First-principles data

Calculations on ZnIn4Ga intermetallic (space group No. 97) with r²SCAN yield an energy above the hull (EAH) of 59 meV/atom.